{"formula": "orthorhombic Ge₂N₂O", "sg": "Imm2, no. 44", "xc": "DFT (r2SCAN)", "mean on-site force constant Φii of Ge [N/m]": 510, "mean on-site force constant Φii of O [N/m]": 292, "mean on-site force constant Φii of N [N/m]": 379}
{"formula": "orthorhombic platinum(IV) fluoride", "sg": "Fdd2, no. 43", "xc": "DFT (r2SCAN)", "mean on-site force constant Φii of Pt [N/m]": 767, "mean on-site force constant Φii of F [N/m]": 181}
{"formula": "monoclinic Ba₂MgO₃", "sg": "C2/c, no. 15", "xc": "DFT (r2SCAN)", "mean on-site force constant Φii of Ba [N/m]": 100, "mean on-site force constant Φii of Mg [N/m]": 230, "mean on-site force constant Φii of O [N/m]": 116}
{"formula": "TiCr2AlC2", "sg": "P63/mmc", "xc": "DFT (r2SCAN)", "mean on-site force constant Φii of Ti [N/m]": 312, "mean on-site force constant Φii of Cr [N/m]": 242, "mean on-site force constant Φii of Al [N/m]": 110, "mean on-site force constant Φii of C [N/m]": 277}